Computed values

formula, symmetry, functional, remark, result
SnMgNa2, P6_3/mmc, hybrid DFT (HSE06), -, "theoretical smallest direct gap 0.50 eV; theoretical band gap in the presence of spin-orbit coupling 0.12 eV; theoretical direct gap Eg,dir with spin-orbit coupling included 0.36 eV"
Nd4B4O11F2, C2/c, hybrid DFT (HSE06), 4f levels left out, theoretical smallest direct gap 6.97 eV